Q: What does rev-vdW-DF2 give for SiHCH₃(ads) → CH₃(ads) + SiH(ads) on C54-phase TiSi₂(111) with Si termination (remark: this method missed its lab check)?
A: The activation barrier from the adsorbed reactant is 1.33 eV.

Task: estimate the r2SCAN+rVV10//rev-vdW-DF2 result for the reaction AlCl3* → AlCl2* + Cl* on W(110) (remark: the same calculation in rev-vdW-DF2 missed its lab check; it probably has a faster way to split).
Answer: activation barrier from the adsorbed reactant 0.05 eV and energy of the transition state relative to the gas-phase reactant -2.68 eV